amorphous In-Zn mixed oxide with a molar In-to-Zn ratio of 2:1, In atom (with a share of the trapped electrons; neighbours O at 2.11, 2.13 and 2.25 Å; nearest metal In at 2.80 Å; 1.73 Å from the defect) at an O vacancy (charge 0; the missing O was bonded to 3 In; nearest metals In at 1.7 Å, In at 2.3 Å, In at 2.5 Å, In at 3.0 Å and In at 3.2 Å); HSE06 ΔSCF on r2SCAN geometries (remark: not checked against measurements; a learned potential made the glass; the structure isn't a minimum in HSE06); core-level In 3d binding-energy shift (relative to its element's mean in the defect-free film) -0.06 eV
an O vacancy near the interface of ZrO2/SiO2 on Si(001), 1.8 Å into the amorphous ZrO2 from interface 3, the second interface of SiO2 with ZrO2, at a site bonded to 3 Zr; TASK (remark: one site in one model; a lower structure may be missing; the same calculation in HSE06 missed its lab check); effective correlation energy U (charge +1) 0.28 eV
amorphous SiO2 surface with an OH density of 4.1 nm⁻², reaction O-H* + O-SiH2Me* → (O)2SiHMe* + H2 (later ligand exchange; following O-H* + SiH3Me → O-SiH2Me* + H2; the grafted Si is bonded to one O of the surface), surface cell area 1.45 nm²; transition-state theory on ωB97M-V//r2SCAN+rVV10 with a CCSD(T) cluster correction (remark: r2SCAN+rVV10 missed its lab check on barriers; one patch of a glass that a learned potential made); log10 of the rate constant of crossing the barrier in s⁻¹ (100 °C) -8.0; log10 of the rate constant of crossing the barrier in s⁻¹ (200 °C) -3.9; log10 of the rate constant of crossing the barrier in s⁻¹ (300 °C) -1.2; log10 of the rate constant of crossing the barrier in s⁻¹ (400 °C) 0.7
MgO, Sn substitutional on Mg, total magnetic moment 1 μB for q = +1 and 0 μB for q = 0; DFT (r2SCAN) (remark: one charge is never the lowest (negative U); such values missed their lab check); relaxation energy (charge +1, from the geometry of charge 0) 1.31 eV; Huang Rhys factor (charge +1, from the geometry of charge 0) 17; effective phonon energy (charge +1, along the +1/0 configuration coordinate) 71 meV; relaxation energy (charge 0, from the geometry of charge +1) 1.31 eV; Huang Rhys factor (charge 0, from the geometry of charge +1) 17; effective phonon energy (charge 0, along the +1/0 configuration coordinate) 73 meV
layered hexagonal (held flat) AlN with Zn on 16.7% of the cation sites and Zr on 16.7% of the cation sites, clamped to the wurtzite phase's (0001) plane at +3% biaxial strain, one quasi-random Al32Zn8Zr8N48 cell; r2SCAN+rVV10; effective coordination number of Al 3.9; mean bond length of Al 1.910 Å; effective coordination number of Zn 3.9; mean bond length of Zn 2.027 Å; effective coordination number of Zr 4.5; mean bond length of Zr 2.079 Å
clean Pd(111) surface, C atom (in C6H5CoO; bonded to O and Co, and to Pd of the surface) of the adsorbed product of the step CoCp(CO)2 → Co(C5H5)(CO)* + CO*, coverage 0.95 × 10¹⁴ cm⁻²; r2SCAN on r2SCAN+rVV10 geometries (remark: may be in another magnetic state; the product may have lower forms); Bader charge of C (ground state) 0.85 e; Bader charge of C (with the core hole, counting its charge) 0.16 e; adsorbate's gain of Bader electrons with the core hole (which overstates the charge transfer) 1.03
hydroxylated HfO2(001) of the monoclinic phase, with 7.6 bridging OH groups per nm², reaction O-H* + O-BCl2* → (O)2BCl* + HCl (later ligand exchange; following O-H* + BCl3 → O-BCl2* + HCl; the grafted B is bonded to two O of the surface), 1.06 nm² surface cell; r2SCAN+rVV10 (remark: not checked against measurements; the initial surface has a lower form); reaction energy (to the separated products) 1.30 eV; reaction energy (to the separated products, at the best site found) 0.68 eV
Rh(111)-supported Ag6 cluster, adsorption only, no surface reaction; RPBE (remark: the same calculation in r2SCAN+rVV10 missed its lab check); energy of the heaped or upright form less the flat-lying form 0.53 eV
BAs [No. 216], fully relaxed (001)[100] shear deformation; DFT (r2SCAN); volume change (at 38.5% shear strain) 3.6 %; volume change (at 40.2% shear strain) 3.4 %; volume change (at 42% shear strain) 2.3 %
amorphous In-Zn mixed oxide with a molar In-to-Zn ratio of 1:2, 48 Zn atoms, quenched, defect-free, sample ID 7; DFT (r2SCAN) (remark: such values missed their lab check; a learned potential made the glass); mean size of the quadrupole coupling C_Q of ⁶⁷Zn (over all) 21.2 MHz; mean size of the quadrupole coupling C_Q of ⁶⁷Zn (over the 36 bonded to 4 O) 20.5 MHz; mean size of the quadrupole coupling C_Q of ⁶⁷Zn (over the 10 bonded to 5 O) 17.2 MHz
hydroxyl-terminated α-Al2O3(0001), 15.3 bridging OH per nm², reaction O-H* + Fe(iPr-amd)2 → O-Fe(iPr-amd)* + HiPr-amd (first ligand exchange; iPr-amd = N,N'-diisopropylacetamidinato), surface cell area 1.37 nm²; HSE06-D3(BJ)//r2SCAN+rVV10 (remark: r2SCAN+rVV10 missed its lab check on barriers; crowded by its periodic images); activation barrier (from the adsorbed state) 0.34 eV; transition-state energy (relative to the separated reactants) -1.18 eV; reverse barrier (from the adsorbed products) 0.41 eV
cleavage of the Si–N bond in the silicon nitride model cluster Si(NH2)3-N(SiH3)2 by aqueous OH⁻ in the presence of N(CH3)4⁺, 3 additional explicit water molecules, 1 M preassociated etchant, associative pathway; ωB97M-V/SMD//B3LYP-D4 (remark: this method missed its lab check; the change with temperature is unreliable; ωB97M-V's Si-N barriers are far below those from measured etch rates); Gibbs energy barrier at 80 °C (largest rise from the reactants or any minimum reached first) 62.7 kJ/mol; log10 of the Eyring rate per bond in s⁻¹ (80 °C, 1 mol/L of preassociated etchant) 3.6
formation of RuO(CH2CHCHCH2)(CO)2 and N2 from Ru(CH2CHCHCH2)(CO)2 and N2O by gas-phase O-atom transfer; ωB97X-D3(BJ); Ru-O distance (new bond in the first product) 1.71 Å; Ru-O Mayer bond order (new bond in the first product) 1.68; Hirshfeld charge on the Ru in the first product 0.45 e
precursor complex for gas-phase protolysis, Ta(N(CH3)2)5 + H2O2 → Ta(N(CH3)2)4(OOH) + HN(CH3)2, in the singlet electronic state; PW6B95-D3(BJ)//ωB97X-D3(BJ) (remark: not checked against measurements); enthalpy at 298 K relative to the separated reactants -35.5 kJ/mol
Cl migration from CuCl* onto adsorbed Al(CH3CH(CH2)CH3)2, leaving Al(CH3CH(CH2)CH3)2Cl* and Cu*, at the Al/Cu-terminated η2-CuAl(001) surface with axes b < c < a; RPBE//rev-vdW-DF2; activation barrier from the separately adsorbed reactants 0.34 eV
wurtzite ZnO [P63mc], Os on Zn's site, charge +1, spin 3/2, about Cs symmetry, nucleus: Os with 5 O at 1.96 to 2.25 Å, part of the defect and with the most spin; PBEsol on HSE06 geometries (remark: transition-metal guests' couplings missed their lab check; the ground state is unsure; the orbital term is left out, and may be large; the isotropic part lacks core polarization); axial ¹⁸⁹Os hyperfine coupling b (A∥ = a + 2b) 29.4 MHz